First-principles data

## sapphire (alumina), complex formed by O-site Cl and Al-site Ga, charge +2, spin 1/2, about C1 symmetry, nucleus: Al with 5 O at 1.77 to 2.04 Å and 1 Cl at 2.27 Å, 2.01 Å from the atom with the most spin
PBEsol on HSE06 geometries results
aluminum-27 nuclear quadrupole coupling eQV_zz/h: 7.00 MHz
atomic spin population (Voronoi partitioning): -0.003 electrons

## 2H-aluminum nitride, Al-site Cr, charge -2, spin 5/2, about C3v symmetry, nucleus: Al with 4 N at 1.81 to 1.92 Å, 3.09 Å from the atom with the most spin, mean of 6 alike
r2SCAN on HSE06 geometries results
aluminum-27 nuclear quadrupole coupling eQV_zz/h: -6.98 MHz
atomic spin population (Voronoi partitioning): 0.035 electrons